First-principles data

- tetragonal SrTiO3(001) with SrO termination, initially bare, after exchange of 7.4 O/nm², each for 2 F, 1.21 nm² surface cell: r2SCAN+rVV10 (remark: a rebuilt layer, which a real surface needn't reach) mean Bader charge (added F bonded to 3 Sr) -0.86 e, mean F-Sr bond length (added F bonded to 3 Sr) 2.473 Å
- 4H-SiC(000-1) surface with every top-layer C capped by one H, after 3.1 H per nm² are exchanged for I, 0.98 nm² surface cell: r2SCAN+rVV10 (remark: on the hexagonally stacked one of this polytype's two terraces) mean Bader charge (added I bonded to 1 C) -0.01 e, mean I-C bond length (added I bonded to 1 C) 2.187 Å